DFT results

isolated slab with 6 metal-atom layers built from bulk P42/nmc Hf0.5Zr0.5O2 in the (101) orientation, indexed with a 3.6 × 3.6 × 5.2 Å unit cell, Hf and Zr alternating plane by plane, unpassivated faces, 2 Ga at Hf sites plus 1 vacant O site per 45 Å² cell, dopants in the outermost cation layer by r2SCAN+rVV10 (remark: not checked against measurements; the doped film is only metastable) => mean effective coordination number of Ga 4.4, mean bond length of Ga 1.906 Å, mean Bader charge of Ga 1.91 e, shortest distance from Ga to Ga 2.94 Å, shortest distance from Ga to O vacancy 1.90 Å, mean change in the bond vectors far from the dopants 0.02 Å
(10-10)-cut slab of B4 (wurtzite, P63mc) AlN with 6 cationic layers and vacuum on both sides, 3×2 cell, bare, 1 Ga_Al per 92 Å² cell, dopants in the middle layers by r2SCAN+rVV10 (remark: not checked against measurements) => mean effective coordination number of Ga 4.0, mean bond length of Ga 1.943 Å, mean Bader charge of Ga 1.61 e, mean change in the bond vectors far from the dopants 0.00 Å